HSE06 predicts that orthorhombic InAl3N4 in Pmn21, no. 31 has a theoretical direct band gap of 3.98 eV, a theoretical Eg (with SOC) of 3.98 eV, a theoretical density of 4.56 g/cc and a decomposition energy ΔEd (compound minus competing phases) of 41 meV atom⁻¹. r²SCAN gives ZrO2 in R-3 a net magnetic moment μ of 0.00 μB per atom. r²SCAN gives Mo16Ru19Ir18Zn27 in Amm2 a net magnetic moment μ of 0.00 μB per atom. r2SCAN+rVV10 predicts that rhombohedral LiZnSnSbO6 in R3, no. 146 has an effective hole mass mh* along the direction of largest mass of 4.07 m_e and a vertical energy spacing from the valence band edge to the next band below of 0.19 eV. r²SCAN gives triclinic Ca7La5Os4O24 in P1, no. 1 a ΔEf of -2.76 eV atom⁻¹. r²SCAN predicts that AlP in P63 has a ΔEf of -0.68 eV atom⁻¹. Experimentally, AlP (F-43m) has a formation enthalpy of -0.8628 eV/atom (single crystal, 298 K). r2SCAN+rVV10 predicts that Zn3OF4 in Cmcm has a net magnetic moment μ of 0.00 μB per atom. HSE06 gives monoclinic Co5MnAu6O12 in C2/m, no. 12 (remark: the magnetic order is undecided) a largest local moment of 3.37 Bohr magnetons and a saturation magnetic polarisation Js of 0.17 T. r²SCAN predicts that the hexagonal GaAl3B5(0001) surface in P-6m2, no. 187 has a surface energy per unit area of 0.62 J m⁻². HSE06, with the vacuum from r2SCAN+rVV10 gives the rhombohedral lithium hexafluoroniobate(01-12) surface in R-3, no. 148 an ionization energy (HSE06) of 12.05 eV and a depth of the HSE06 conduction band edge below the vacuum level at the most stable surface of 4.44 eV. r²SCAN gives orthorhombic yttrium monosilicide in Pnma, no. 62 a theoretical energy band gap of 0.00 eV. In experiments on YSi (Cmcm), the band gap is 0 eV (metallic, no gap). HSE06 predicts that monoclinic Sr5Bi2Te2 in P21/c, no. 14 has a theoretical direct band gap of 1.46 eV and a theoretical Eg (with SOC) of 1.10 eV. r2SCAN+U gives orthorhombic KBaCu3O6 in Cmcm, no. 63 an atomic volume of 16.4 Å^3/atom. r²SCAN gives tetragonal Hf2N2Te in P42/nmc, no. 137 a net magnetic moment μ of 0.00 μB per atom. r2SCAN+U gives CaPbFeAlO5 in P212121 a shear modulus of 63 GPa and a tensile modulus of 159 GPa. r²SCAN predicts that rhombohedral Rb3La2AuS4 in R-3m, no. 166 has a net magnetic moment μ of 0.00 μB per atom.